cubic HfIn3N4 in Pm-3m, No. 221; GFN1-xTB (tight binding); lowest q = 0 optical phonon frequency ν_opt (minus sign if imaginary): -195.9 cm⁻¹